Simulation summary

According to MACE-MPA-0 (machine-learned potential), sodium metagallate in R-3m, #166 has an enthalpy of formation of -1.67 eV/atom.
According to EV93, Na2LiTaS4 in P-42m, #111 (uniaxially strained by +1% along [100]) has a calculated min. direct gap of 3.469 eV.
At the r2SCAN level, AgZn2AlSeS3 in Cm shows a maximum zone-centre phonon frequency ω_max of the modelled cell of 439.2 1/cm and an energy of mixing ΔE_mix (reference states: AgZn2AlSe4 and AgZn2AlS4, both in space group I-42m) of 4.361 meV/atom.
At the PET-MAD-S 1.6 (machine-learned potential) level, Cs2TeI4Cl2 in I4/mmm, #139 (remark: doubtful: the cell and its end members may not have kept one structure) shows an energy of mixing ΔE_mix (reference states: Cs2TeI6 and Cs2TeCl6, both in space group Fm-3m) of 18.45 meV/atom.
According to PBEsol, Cu2CdPbS2Se2 in Fmm2 has an elastic-constant Debye temperature TD of 207.9 K.
According to PBEsol, MnCo2AgN in P4/mmm, #123 has a softest optical mode frequency at q = 0 (negative if unstable) of 135.2 1/cm.
At the r2SCAN level, InAl2BP4 in R3m, #160 shows a V/N of 19.6 Å³ per atom.
At the GAM level, CrIn4 in Im-3m, #229 shows a density of states N(E) averaged over approximately EF ± 0.2 eV of 0.137 states/eV per atom.